Computed values

- K3NaW2O8 in C2/c: r²SCAN+rVV10 calculated density 4.56 g/cm³, energy relative to the most stable decomposition products 4 meV/atom, cohesive energy (E$_{coh}$) 5.48 eV atom⁻¹
- orthorhombic RbSr$_{23}$Zr$_{4}$O$_{32}$ in Cmmm, no. 65: r²SCAN0 calculated density 4.76 g/cm³, energy relative to the most stable decomposition products 54 meV/atom
- orthorhombic Pd$_{4}$InAs in Pmc2$_{1}$, no. 26: r²SCAN calculated density 10.51 g/cm³, energy relative to the most stable decomposition products 71 meV/atom, cohesive energy (E$_{coh}$) 4.06 eV atom⁻¹, total DOS at the Fermi energy 0.41 per eV per atom
- triclinic Mg$_{7}$TiV$_{8}$O$_{16}$ in P$\bar{1}$, no. 2: HSE06 calculated density 4.73 g/cm³, energy relative to the most stable decomposition products 22 meV/atom
- trigonal BiInTeO$_{6}$ in P321, no. 150: r²SCAN calculated density 7.40 g/cm³, energy relative to the most stable decomposition products -12 meV/atom, cohesive energy (E$_{coh}$) 4.10 eV atom⁻¹
- defect chalcopyrite HgAl2Se4 in I-4: r²SCAN+rVV10 calculated density 5.30 g/cm³, energy relative to the most stable decomposition products -29 meV/atom, cohesive energy (E$_{coh}$) 3.53 eV atom⁻¹ [experimental value: HgAl2Se4 (spinel, Fd-3m): density = 6.06 g/cm³ (metastable high-pressure phase, X-ray density)]
- tetragonal Ni$_{8}$Al in I4/mmm, no. 139: r²SCAN calculated density 8.56 g/cm³, energy relative to the most stable decomposition products 24 meV/atom, cohesive energy (E$_{coh}$) 4.70 eV atom⁻¹, total DOS at the Fermi energy 0.85 per eV per atom
- Sc10Te19 in P42/n: r²SCAN+rVV10 calculated density 6.28 g/cm³, energy relative to the most stable decomposition products 152 meV/atom, cohesive energy (E$_{coh}$) 4.18 eV atom⁻¹, total DOS at the Fermi energy 0.25 per eV per atom
- AlHf6N3 in P21/m: r²SCAN calculated density 12.26 g/cm³, energy relative to the most stable decomposition products 106 meV/atom, cohesive energy (E$_{coh}$) 6.84 eV atom⁻¹, total DOS at the Fermi energy 0.45 per eV per atom
- tetragonal KNdTe$_{4}$ in P4/nbm, no. 125: HSE06 calculated density 5.39 g/cm³, energy relative to the most stable decomposition products -14 meV/atom
- trigonal CoGa$_{15}$Si$_{16}$O$_{48}$ in P31m, no. 157: PBE0 calculated density 4.21 g/cm³, energy relative to the most stable decomposition products 83 meV/atom
- cubic Sr$_{16}$Al$_{24}$O$_{48}$Se$_{3}$I in F$\bar{4}$3m, no. 216: r²SCAN calculated density 3.23 g/cm³, energy relative to the most stable decomposition products 6 meV/atom, cohesive energy (E$_{coh}$) 6.05 eV atom⁻¹, total DOS at the Fermi energy 0.04 per eV per atom
- Y4Ti3SnO14 in R-3m: r²SCAN calculated density 5.31 g/cm³, energy relative to the most stable decomposition products 10 meV/atom, cohesive energy (E$_{coh}$) 6.79 eV atom⁻¹
- trigonal Na$_{3}$Sr$_{9}$Ag$_{2}$ in P$\bar{3}$m1, no. 164: r²SCAN calculated density 2.56 g/cm³, energy relative to the most stable decomposition products 58 meV/atom, cohesive energy (E$_{coh}$) 1.82 eV atom⁻¹, total DOS at the Fermi energy 0.74 per eV per atom
- CuPt-ordered Ga$_{2}$AsP in R3m, no. 160: r²SCAN calculated density 4.74 g/cm³, energy relative to the most stable decomposition products 10 meV/atom, cohesive energy (E$_{coh}$) 3.46 eV atom⁻¹
- Sc6SeO12 in R-3: r²SCAN calculated density 4.32 g/cm³, energy relative to the most stable decomposition products 2 meV/atom, cohesive energy (E$_{coh}$) 6.40 eV atom⁻¹
- Ruddlesden–Popper Sr$_{3}$Sn$_{2}$O$_{7}$ in Cmc2$_{1}$, no. 36: r²SCAN calculated density 5.96 g/cm³, cohesive energy (E$_{coh}$) 5.23 eV atom⁻¹
- monoclinic Sr$_{2}$Ag$_{3}$In in Cm, no. 8: r²SCAN+rVV10 calculated density 6.53 g/cm³, energy relative to the most stable decomposition products 31 meV/atom, cohesive energy (E$_{coh}$) 3.00 eV atom⁻¹, total DOS at the Fermi energy 0.61 per eV per atom
- monoclinic InSn$_{4}$Bi in C2/m, no. 12: r²SCAN calculated density 7.79 g/cm³, energy relative to the most stable decomposition products 219 meV/atom, cohesive energy (E$_{coh}$) 2.76 eV atom⁻¹, total DOS at the Fermi energy 0.48 per eV per atom
- rhombohedral Pt$_{3}$Se$_{4}$ in R$\bar{3}$m, no. 166: r²SCAN+rVV10 calculated density 10.70 g/cm³, energy relative to the most stable decomposition products 24 meV/atom, cohesive energy (E$_{coh}$) 4.55 eV atom⁻¹, total DOS at the Fermi energy 0.31 per eV per atom
- wolframite-type MgWO$_{4}$ in P2/c, no. 13: r²SCAN+rVV10 calculated density 6.96 g/cm³, energy relative to the most stable decomposition products -110 meV/atom, cohesive energy (E$_{coh}$) 6.30 eV atom⁻¹ [experimental value: density = 6.89 g/cm³]
- orthorhombic Cd$_{3}$Zn$_{2}$TeSe$_{4}$ in Imm2, no. 44: r²SCAN+rVV10 calculated density 5.64 g/cm³, energy relative to the most stable decomposition products 29 meV/atom, cohesive energy (E$_{coh}$) 2.76 eV atom⁻¹
- Cu6AuGe in P-6m2: r²SCAN+rVV10 calculated density 10.76 g/cm³, energy relative to the most stable decomposition products 6 meV/atom, cohesive energy (E$_{coh}$) 4.10 eV atom⁻¹, total DOS at the Fermi energy 0.30 per eV per atom
- ZnCrO4 in Cmcm: r²SCAN calculated density 4.21 g/cm³, energy relative to the most stable decomposition products -44 meV/atom, cohesive energy (E$_{coh}$) 4.49 eV atom⁻¹